Calculations on Rb2HfO2F2 (I4/mmm) with HSE06 hybrid DFT yield a net magnetization of 0.00 Bohr magnetons per atom.

With r²SCAN+rVV10, we obtain for Co₂Li₇F₁₁ (P1̄) (remark: the magnetic order is undecided) a net magnetization of 0.30 Bohr magnetons per atom.

Calculations on Mo₂Ta₃CN₂ (I4/mmm) with DFT (PBE) yield a net magnetization of 0.00 Bohr magnetons per atom.

Calculations on CoBa₂O₃ (P4/nmm) with r²SCAN+U yield a net magnetization of 0.00 Bohr magnetons per atom.